With r2SCAN meta-GGA, we obtain for CuHgNaS$_{4}$Si (I$\bar{4}$) a ρ$_{calc}$ of 4.282 g cm⁻³, a mean distance to the closest neighbouring atom of 2.284 Å, a unit cell dimension a of 5.588 Å, a unit-cell parameter c of 11.02 Å and a mean bond length between the Na site and its 4 nearest neighbours of 2.641 Å.
With r2SCAN meta-GGA, we obtain for Cl$_{6}$CsLi$_{2}$Rh (R$\bar{3}$) a ρ$_{calc}$ of 2.788 g cm⁻³, a mean distance to the closest neighbouring atom of 2.500 Å, a unit cell dimension a of 6.248 Å, a unit-cell parameter c of 24.43 Å and a mean bond length between the Li site and its 6 nearest neighbours of 2.546 Å.